Computed values

1. monoclinic NdK2P5O15 [Cc]: DFT-r2SCAN stiffness coefficient c44 25.6 GPa, stiffness coefficient c55 32.7 GPa, stiffness coefficient c66 31.8 GPa, stiffness coefficient c15 -2.0 GPa, stiffness coefficient c25 -0.9 GPa, stiffness coefficient c35 5.0 GPa
2. triclinic Pd6Mg2BP [P-1]: DFT-r2SCAN stiffness coefficient c45 2.2 GPa, stiffness coefficient c46 -3.0 GPa, stiffness coefficient c56 -12.7 GPa
3. Ni2IrCu [Cmmm]: DFT-r2SCAN stiffness coefficient c44 143 GPa, stiffness coefficient c55 68.8 GPa, stiffness coefficient c66 152 GPa
4. monoclinic IrMn3Sc2 [C2/m]: DFT-r2SCAN stiffness coefficient c46 15.0 GPa
5. orthorhombic Ga2Zn3La3 [Cmcm]: DFT-r2SCAN stiffness coefficient c11 104 GPa, stiffness coefficient c12 43.1 GPa, stiffness coefficient c13 32.2 GPa, stiffness coefficient c22 89.9 GPa, stiffness coefficient c23 23.8 GPa, stiffness coefficient c33 97.0 GPa
6. monoclinic Al13Mg16 [Cm]: DFT-r2SCAN stiffness coefficient c46 -1.5 GPa
7. Ba2MgBiAs [Cmc21]: r2SCAN+rVV10 stiffness coefficient c11 68.3 GPa, stiffness coefficient c12 22.2 GPa, stiffness coefficient c13 25.4 GPa, stiffness coefficient c22 52.6 GPa, stiffness coefficient c23 20.9 GPa, stiffness coefficient c33 57.0 GPa
8. trigonal Al2Ag2MgCa [P-3m1]: DFT-r2SCAN stiffness coefficient c11 137 GPa, stiffness coefficient c12 49.1 GPa, stiffness coefficient c13 28.3 GPa, stiffness coefficient c33 70.7 GPa, stiffness coefficient c44 24.8 GPa, stiffness coefficient c14 2.7 GPa
9. tetragonal Ga3Pt4TaCa2 [P-4m2]: DFT-r2SCAN stiffness coefficient c11 146 GPa, stiffness coefficient c12 105 GPa, stiffness coefficient c13 116 GPa, stiffness coefficient c33 195 GPa, stiffness coefficient c44 46.4 GPa, stiffness coefficient c66 56.5 GPa
10. Mg5Rh4Ga2 [P-1]: DFT-r2SCAN stiffness coefficient c44 59.7 GPa, stiffness coefficient c55 50.5 GPa, stiffness coefficient c66 28.1 GPa, stiffness coefficient c14 -10.0 GPa, stiffness coefficient c15 -7.7 GPa, stiffness coefficient c16 -6.4 GPa
11. CaLa3GaSi3 [Pmm2]: DFT-r2SCAN stiffness coefficient c11 122 GPa, stiffness coefficient c12 40.0 GPa, stiffness coefficient c13 27.5 GPa, stiffness coefficient c22 110 GPa, stiffness coefficient c23 41.7 GPa, stiffness coefficient c33 109 GPa
12. tetragonal Co2SrGeAs [I4mm]: DFT-r2SCAN stiffness coefficient c11 175 GPa, stiffness coefficient c12 23.6 GPa, stiffness coefficient c13 48.6 GPa, stiffness coefficient c33 71.8 GPa, stiffness coefficient c44 59.4 GPa, stiffness coefficient c66 55.0 GPa
13. rhombohedral CrSc3S6 [R-3]: DFT-r2SCAN stiffness coefficient c11 134 GPa, stiffness coefficient c12 39.4 GPa, stiffness coefficient c13 42.1 GPa, stiffness coefficient c33 118 GPa, stiffness coefficient c44 47.5 GPa, stiffness coefficient c14 -1.4 GPa
14. triclinic PbLiP3O9 [P-1]: DFT-r2SCAN stiffness coefficient c11 159 GPa, stiffness coefficient c12 33.9 GPa, stiffness coefficient c13 28.6 GPa, stiffness coefficient c22 96.7 GPa, stiffness coefficient c23 19.6 GPa, stiffness coefficient c33 66.0 GPa
15. S [P212121]: r2SCAN+rVV10 stiffness coefficient c11 23.9 GPa, stiffness coefficient c12 6.2 GPa, stiffness coefficient c13 4.6 GPa, stiffness coefficient c22 15.0 GPa, stiffness coefficient c23 7.6 GPa, stiffness coefficient c33 13.5 GPa
16. cubic Pt6Mg2B [Fm-3m]: DFT-r2SCAN stiffness coefficient c11 287 GPa, stiffness coefficient c12 163 GPa, stiffness coefficient c44 64.6 GPa
17. monoclinic TiZr3Mg [C2/m]: DFT-r2SCAN stiffness coefficient c46 -2.7 GPa
18. triclinic TiCr7O12 [P1]: r2SCAN+U stiffness coefficient c45 2.1 GPa, stiffness coefficient c46 1.0 GPa, stiffness coefficient c56 -9.8 GPa
19. monoclinic Al2Au2Ba [C2/c]: DFT-r2SCAN stiffness coefficient c44 24.3 GPa, stiffness coefficient c55 25.1 GPa, stiffness coefficient c66 39.6 GPa, stiffness coefficient c15 -1.4 GPa, stiffness coefficient c25 5.6 GPa, stiffness coefficient c35 2.3 GPa
20. triclinic Ba3P4O13 [P1]: DFT-r2SCAN stiffness coefficient c45 -4.6 GPa, stiffness coefficient c46 2.3 GPa, stiffness coefficient c56 5.7 GPa
21. monoclinic ReBa2RbN4 [P21]: DFT-r2SCAN stiffness coefficient c46 -4.7 GPa
22. monoclinic CaSr2SbO6 [P21/c]: DFT-r2SCAN stiffness coefficient c11 187 GPa, stiffness coefficient c12 90.5 GPa, stiffness coefficient c13 73.7 GPa, stiffness coefficient c22 177 GPa, stiffness coefficient c23 67.3 GPa, stiffness coefficient c33 198 GPa
23. monoclinic AlZn2Pd8 [C2/m]: DFT-r2SCAN stiffness coefficient c46 2.7 GPa
24. rhombohedral Mo2W3Nb2 [R-3m]: DFT-r2SCAN stiffness coefficient c11 413 GPa, stiffness coefficient c12 181 GPa, stiffness coefficient c13 203 GPa, stiffness coefficient c33 384 GPa, stiffness coefficient c44 135 GPa, stiffness coefficient c14 -25.4 GPa